m-zirconia, pair made of a Cl atom occupying an O lattice site and a Mg atom occupying a Zr lattice site, charge -1, on the O site with 3 Zr at 2.05 to 2.16 Å, atom: Mg with 5 O at 1.95 to 2.24 Å and 1 Cl at 2.32 Å, part of the defect; r2SCAN; Bader charge of Mg (ground state) 1.68 e
TiB2 in P6/mmm, added Mg atom, having taken the site of one B, which it pushed off; r2SCAN; Bader charge of Mg 1.49 e; magnetic moment of Mg 0 μB; relaxation volume 22.1 Å³; shortest Mg-B distance 1.98 Å; shortest Mg-Ti distance 2.45 Å
clean MgO(100), surface Mg atom (bonded to 5 O, and to Cl of the adsorbate; 0.1 Å above the adsorbate-free surface's top heavy atom) beside the adsorbed product of the step TiCl4 → TiCl3* + Cl*, coverage 0.71 per nm²; r²SCAN on r²SCAN+rVV10 geometries (remark: the product may have lower forms); Bader charge of Mg (ground state) 1.69 e; Bader charge of Mg (with the core hole, counting its charge) 2.27 e